PBEsol predicts that Si: silicon with 1 As and 2 C added, and 2 Si removed, structure bd0814 has an energy from the start of 0.13 eV.